Q: What does HSE06@PBE give for monoclinic ordered Sn₀.₅Ge₀.₅O₂ [P2/c] ((001)-plane biaxial strain: +1%)?
A: The theoretical smallest direct gap is 2.743 eV.